compound, functional, Hirshfeld charge of Ru in the first reactant [e], "bond distance d(N–H) (reactant 2, reacting bond) [Å]", "N-H Mayer BO (reacting bond, reactant 2)", Hirshfeld charge on N in the second reactant [e]
gas-phase NH3 activation by Ru(CH2CHCH2)2 through oxidative addition to yield RuH(CH2CHCH2)2(NH2), ωB97X-D3(BJ), 0.36, 1.01, 1.00, -0.33